binary-encounter-Bethe (BEB) theory on Hartree-Fock orbitals with an ωB97M-V threshold predicts that gaseous CuCp(C2H4) (name: (cyclopentadienyl)(ethylene)copper) (remark: not checked against measurements; Hartree-Fock's electronic state may differ from DFT's) has a peak total electron-impact ionisation cross-section of 17.7 Å² and an electron energy at the peak of the ionisation cross section of 86 eV.
ωB97M-V//ωB97X-D3(BJ) predicts that the gas-phase dissociation AlH2(nBu)⁺ → AlH2⁺ + nBu (remark: not checked against measurements) has a dissociation energy at 0 K of 1.81 eV.
r²SCAN predicts that wurtzite Al0.67Sc0.33N doped with Be on 6.25% of cation sites and charge-compensated by vacancies on 2.08% of the N sites (single-domain, fully relaxed Al29Sc16Be3N47 supercell, one special quasi-random structure) (remark: not checked against measurements) has a C11 of 281 GPa, a C12 of 130 GPa, a C13 of 119 GPa, a C33 of 204 GPa and a C44 of 90 GPa.
RPBE predicts that the Si adatom on the mixed Ca/Si-terminated CaSi(001) surface (CrB structure) (unreconstructed surface) (remark: the same calculation in r2SCAN missed its lab check on pure metals' adatoms; a lower path may exist; this ideal face wouldn't be stable in equilibrium) has a barrier height for migration crosswise to [100] of 1.54 eV.
HSE06 on r2SCAN geometries gives a Zn atom (bonded to 4 O at 1.90 to 2.10 Å) in a-InZnO (In:Zn = 1:3) (defect-free quenched configuration #2) (remark: such values missed their lab check; a learned potential made the glass) a ⁶⁷Zn quadrupole coupling constant (C_Q) of -28.5 MHz.
LAK on r2SCAN geometries gives an O atom (bonded to 1 In, 1 Ga and 1 Zn; 3.26 Å from the defect) at interstitial H (charge +1; as a hydroxyl; nearest metals Ga at 2.4 Å, Zn at 2.5 Å, Ga at 2.9 Å, In at 3.0 Å and In at 3.0 Å) in amorphous oxide with a metal composition of In:Ga:Zn = 1:3:2 (remark: such values missed their lab check; a learned potential made the glass) an electric quadrupole coupling constant C_Q of the O-17 nucleus of 4.22 MHz.
r²SCAN predicts that Cu_Li in ferroelectric NbLiO3 [R3c, #161] has a shortest Cu–O bond length, q = +1 of 1.98 Å, a Cu displacement from the ideal lattice site, charge state +1 of 0.09 Å, a shortest Cu–O bond length, q = 0 of 1.94 Å and a Cu displacement from the ideal lattice site, charge state 0 of 0.63 Å.
transition-state theory on ωB97M-V//r2SCAN+rVV10 gives the reaction O-H* + Mo(NtBu)2(NMe2)2 → O-Mo(NtBu)2(NMe2)* + HNMe2 (Mo(NtBu)2(NMe2)2 = bis(tert-butylimido)bis(dimethylamido)molybdenum) at a full inhibitor layer of acetylacetone (enol) (bound by Hacac + OH* → C5H7O2* + H2O; 3.6 per nm²) on amorphous Al2O3 with 7.2×10¹⁴ OH/cm² (lateral cell area 1.11 nm², under 10 Pa of gas) (remark: not checked against measurements; a surface atom is drawn up, over an unknown barrier; an unconfirmed saddle; one patch of a glass that a learned potential made; the slab has a lower form; with estimated vibrations) a log10 of the reverse rate constant in s⁻¹ at 250 °C of 7.9 and a log10 of the reaction probability at 250 °C of -16.1.
HSE06 ΔSCF on r2SCAN+rVV10 geometries predicts that an N atom (in C9H22N3, which has no bond to the surface; bonded to H and 2 C) of reacted N,N'-diisopropyl-N'',N''-dimethylguanidine (turned into C9H22N3 (with H from the slab, with no bond to the surface)) on low-cristobalite SiO2 (101) facet terminated by single silanols at 4.9/nm² (adsorption density 0.61 nm⁻²) (remark: its lab check passed, but had no case like this; other products may be lower) has a N 1s BE (vs. E_vac of the adsorbate-free surface, one-point calibration to experiment) of 405.99 eV.
HISS + transition-state theory with a kT/h prefactor predicts that near-interface oxygen vacancy in a-Al2O3/a-InGaZn4O7 (6.4 Å into the amorphous InGaZn4O7 from interface 1, total charge 0, reaction: the O vacancy + H2 → 2 H on its cations) (remark: one path at one site in one model; not checked against measurements) has a log10 k_f (k_f in s⁻¹, ZPE-corrected) at 125 °C of 0.1, a log10 k_f (k_f in s⁻¹, ZPE-corrected) at 400 °C of 5.6, a log10 k_−1 (k_−1 in s⁻¹, reverse step, ZPE-corrected) at 125 °C of -3.7 and a log10 k_−1 (k_−1 in s⁻¹, reverse step, ZPE-corrected) at 400 °C of 3.3.
r2SCAN+rVV10 predicts that Mg and Ta co-doped wurtzite GaN (25% and 12.5% of cation sites, respectively) (zero stress, one Ga30Mg12Ta6N48 special quasirandom structure (SQS)) (remark: not checked against measurements) has a longitudinal sound velocity v_33^D of 6.81 km/s.
r2SCAN-D4//ωB97X-D3(BJ) predicts that the gas-phase dissociative ionization e⁻ + ZrCp2Me → ZrCpMe + Cp⁺ + 2 e⁻ (remark: not checked against measurements) has a reaction threshold energy from thermochemistry at 0 K of 12.66 eV.
RPBE//rev-vdW-DF2 gives the reaction 2 CoCp2(g) + 5/2 [Al(N(CH3)2)3]2(g) + 5/2 H2(g) → Co2Al5(s) + 15 CH3NCH2(g) + 10 C2H4(g) (remark: this method missed its lab check, putting depositions too far uphill) a ΔE_elec of reaction of 13.71 eV, a Gibbs reaction energy at 200 °C, all gases at 1 bar each of -2.75 eV, a Gibbs reaction energy at 300 °C, all gases at 1 bar each of -5.89 eV and a Gibbs reaction energy at 400 °C, all gases at 1 bar each of -9.00 eV.
PBE0-D3(BJ)//ωB97X-D3(BJ) predicts that the gas-phase dissociative ionization e⁻ + GeMe3(NHtBu) → GeMe2(NHtBu) + CH3⁺ + 2 e⁻ (remark: not checked against measurements) has a reaction threshold energy from thermochemistry at 0 K of 13.18 eV.
r2SCAN ΔSCF on r2SCAN+rVV10 geometries gives a C atom (bonded to 3 H and C; one of 4 alike) of intact adsorbed SiH3(NiPr2) on monoclinic HfO2(-111) hydroxylated to 2.3 bridged and 2.3 terminal OH groups/nm² (adsorption density 0.76 nm⁻²) (remark: its lab check passed, but had no case like this) a C 1s BE (vs. E_vac of the adsorbate-free surface, one-point calibration to experiment) of 289.53 eV.
transition-state theory on r2SCAN+rVV10 predicts that the reaction SiH4(g) → SiH3* + H* (dissociative adsorption) at the two atoms of one dimer (bare Ge and bare Ge) on Si0.75Ge0.25 (001) 2x1, clean, fully strained to Si, in-plane strain −1.0% (2.36 nm² surface cell) (remark: this method missed its lab check on barriers; one random arrangement of the alloy) has a log₁₀ of the first-order rate constant for reaction from the adsorbed state, in s⁻¹, at 800 °C of 9.8 and a log₁₀ of the first-order rate constant for reaction from the adsorbed state, in s⁻¹, at 1000 °C of 10.2.